Simulation summary

We ran DFT-r2SCAN on Lu2Fe9Ga (space group P-6m2) and found that its largest local moment is 2.73 μ_B, its volume magnetization μ_0M is 1.41 T, its magnitude of the spin polarization at the Fermi level is 26 % and its magnetic energy difference ΔE = E_other − E_FM (lowest-energy other order) is 36 meV per magnetic atom.
We ran r2SCAN+U on In₃NiO₆ (space group P-1) (remark: the magnetic order is undecided) and found that its largest local moment is 1.54 μ_B, its volume magnetization μ_0M is 0.10 T, its magnitude of the spin polarization at the Fermi level is 100 % and its magnetic energy difference ΔE = E_other − E_FM (lowest-energy other order) is 0.0 meV per magnetic atom.
When MnSrSO₆ (space group P312) is calculated with r2SCAN+U (remark: the magnetic order is undecided), the largest local moment is 2.59 μ_B, the volume magnetization μ_0M is 0.33 T and the magnetic energy difference ΔE = E_other − E_FM (lowest-energy other order) is 0.0 meV per magnetic atom.
When ThScMnO₅ (space group Pc) is calculated with r2SCAN+U, the largest local moment is 3.35 μ_B, the volume magnetization μ_0M is 0.00 T and the magnetic energy difference ΔE = E_other − E_FM (lowest-energy other order) is -3 meV per magnetic atom.